Simulation summary

DFT (r2SCAN) run on Mg7In12Ga (R-3, No. 148) finished: calculated bandgap = 0.00 eV
r2SCAN+rVV10 run on C3H3AgN2O3S (P21/c, No. 14) finished: intralayer electron effective mass = 1.6 mₑ, DOS effective mass md* of the conduction band = 1.8 mₑ, effective density of states for electrons at room temperature = 5.9e+19 per cm³, energy separation between the two lowest conduction bands = 0.00 eV, effective mass of holes = 20 mₑ, in-plane hole effective mass m*h,∥ = 14 mₑ
r2SCAN+rVV10 run on PbO (Fmm2, No. 42) finished: effective hole mass parallel to b = 0.50 mₑ, mh* (∥ a) = 2.1 mₑ, hole effective mass along the c axis = 2.8 mₑ
r2SCAN+rVV10 run on TlSeS2 (P1, No. 1) finished: normalized first moment of the occupied S 3p projected density of states about the VBM = -3.86 eV